Simulation summary

r2SCAN meta-GGA predicts that Li2GaAlO4 (space group Pmn21) has an effective electron mass in the a direction of 0.40 m_e, an electron effective mass me* along the c direction of 0.45 m_e and an electron effective mass along [010] of 0.49 m_e. r2SCAN+U predicts that MnTaNbO6 (space group P42nm) has an in-plane (ab) electron effective mass of 2.8 m_e and an electron effective mass me* along the c direction of 1.1 m_e. r2SCAN meta-GGA predicts that RbSc(SeO3)(SeO4) (space group R-3m) has an in-plane (ab) electron effective mass of 1.4 m_e. r2SCAN meta-GGA gives Eu(OH)F (space group C2/m) an electron effective mass at 2° from the normal to the bc plane of 1.0 m_e, an effective mass of electrons at an angle of 2° to the crystallographic c axis of 1.0 m_e and an electron effective mass along [010] of 1.1 m_e. r2SCAN+rVV10 gives C15H24CrN3 (space group R3) an in-plane (ab) electron effective mass of 35 m_e and an electron effective mass me* along the c direction of 12 m_e. r2SCAN+U predicts that CaZnMn3Si5O15 (space group P-1) has a me* (11° from c*) of 0.44 m_e, a me* at 23° from [1−10] of 0.46 m_e and a me* at 18° from [110] of 0.47 m_e. r2SCAN meta-GGA predicts that TbBi2O4Cl (space group P4/mmm) has an in-plane (ab) electron effective mass of 0.25 m_e and an electron effective mass me* along the c direction of 0.46 m_e. r2SCAN+rVV10 predicts that RbInSnBr6 (space group P312) has an in-plane (ab) electron effective mass of 0.97 m_e and an electron effective mass me* along the c direction of 0.71 m_e. r2SCAN+U predicts that Ba5SrLa2Fe4O15 (space group Cc) has an effective mass of electrons at an angle of 4° to the crystallographic c axis of 9.8 m_e and an electron effective mass at 4° from the normal to the bc plane of 15 m_e. r2SCAN+rVV10 gives ZrGeTeSe3 (space group Cmc21) an effective electron mass in the a direction of 0.39 m_e, an electron effective mass me* along the c direction of 0.47 m_e and an electron effective mass along [010] of 0.92 m_e. r2SCAN+rVV10 gives K2NaAgCl4 (space group Imma) an electron effective mass along [010] of 0.41 m_e, an electron effective mass me* along the c direction of 0.44 m_e and an effective electron mass in the a direction of 0.45 m_e. r2SCAN+rVV10 gives RbAg2SbCl6 (space group R3) an in-plane (ab) electron effective mass of 1.0 m_e and an electron effective mass me* along the c direction of 12 m_e. r2SCAN+rVV10 predicts that CsNa2Cl3 (space group Immm) has an effective electron mass in the a direction of 0.44 m_e, an electron effective mass me* along the c direction of 0.44 m_e and an electron effective mass along [010] of 0.47 m_e. r2SCAN+rVV10 predicts that Y3In3HfSe8 (space group R-3m) has an in-plane (ab) electron effective mass of 0.40 m_e and an electron effective mass me* along the c direction of 8.8 m_e. r2SCAN+rVV10 gives RbAuH2F8 (space group C2/m) an electron effective mass along [010] of 4.4 m_e and an effective electron mass in the a direction of 8.6 m_e. r2SCAN meta-GGA predicts that Co(IO3)2 (space group P21) has a me* at 10° from [101] of 3.2 m_e, an electron effective mass along [010] of 5.5 m_e and a me* at 20° from a of 8.0 m_e. r2SCAN meta-GGA predicts that ordered Sn0.5Si3.5N5 (space group Pc) has a me* at 13° from a of 0.63 m_e, an electron effective mass along [010] of 0.88 m_e and a me* (13° from c*) of 1.2 m_e. r2SCAN+rVV10 predicts that Na3NpSb2Se6 (space group C2/m) has an electron effective mass along [010] of 0.46 m_e, an effective electron mass in the a direction of 0.49 m_e and an out-of-plane (⊥ ab) electron effective mass m* of 12 m_e. r2SCAN+rVV10 gives LiVP2Se6 (space group C2) an effective mass of electrons at an angle of 11° to the crystallographic c axis of 1.4 m_e, an electron effective mass along [010] of 3.9 m_e and an electron effective mass at 11° from the normal to the bc plane of 11 m_e. r2SCAN meta-GGA predicts that natroxalate (Na2C2O4) has an out-of-plane (⊥ ab) electron effective mass m* of 2.1 m_e, an effective electron mass in the a direction of 2.8 m_e and an electron effective mass along [010] of 6.6 m_e. r2SCAN+rVV10 predicts that CuC8H16S4Br (space group I4) has an in-plane (ab) electron effective mass of 1.8 m_e and an electron effective mass me* along the c direction of 1.3 m_e. r2SCAN meta-GGA predicts that KMo2O6F (space group C2/c) has an effective mass of electrons at an angle of 4° to the crystallographic c axis of 2.4 m_e, an electron effective mass along [010] of 3.1 m_e and an electron effective mass at 4° from the normal to the bc plane of 37 m_e. r2SCAN+U+rVV10 predicts that TiCl3 (space group P-1) has a me* at 4° from [101] of 7.0 m_e and a me* at 5° from [10−1] of 18 m_e. r2SCAN+rVV10 gives K3La2AcTe6 (space group C2/m) an electron effective mass along [010] of 0.52 m_e, a me* at 4° from a of 0.53 m_e and a me* (4° from c*) of 0.66 m_e. r2SCAN meta-GGA gives Zn2ScSbO6 (space group R3) an in-plane (ab) electron effective mass of 0.34 m_e and an electron effective mass me* along the c direction of 0.38 m_e. r2SCAN+U+rVV10 predicts that K2CrCl4 (space group P4/mmm) has an in-plane (ab) electron effective mass of 6.7 m_e and an electron effective mass me* along the c direction of 43 m_e. r2SCAN+rVV10 predicts that C11H14N4O5 (space group P-1) has a me* at 12° from [110] of 4.3 m_e, a me* at 11° from [1−10] of 13 m_e and a me* (15° from c*) of 16 m_e. r2SCAN+rVV10 predicts that Rb3Ce2CrS6 (space group C2/m) has a me* at 2° from [10−1] of 2.2 m_e, an electron effective mass along [010] of 11 m_e and a me* at 5° from [101] of 14 m_e. r2SCAN meta-GGA predicts that Li2ScO2F (space group Pmmn) has an effective electron mass in the a direction of 0.88 m_e, an electron effective mass along [010] of 6.2 m_e and an electron effective mass me* along the c direction of 17 m_e. r2SCAN+rVV10 gives Bi2MgTe4 (space group R-3m) an in-plane (ab) electron effective mass of 0.25 m_e and an electron effective mass me* along the c direction of 0.31 m_e. r2SCAN+rVV10 gives Rb2PuSe3 (space group C2/m) an effective electron mass in the a direction of 5.1 m_e and an electron effective mass along [010] of 14 m_e. r2SCAN+U gives TlPb2CeBr8 (space group P2/m) a me* along [101] of 9.6 m_e and a me* at 4° from [10−1] of 40 m_e.